First-principles data

Within MACE-MPA-0 (machine-learned potential), Mo3Rh2Pt [P-6m2, No. 187] (on the lattice of Mo3Rh2Ni) (remark: without LO-TO splitting) is found to have an ω_max(Γ) of 238 cm^-1.
BaCuAs2 [R-3m, No. 166] was studied in r2SCAN+SOC, where its formation energy from the elements equals -0.4 eV per atom.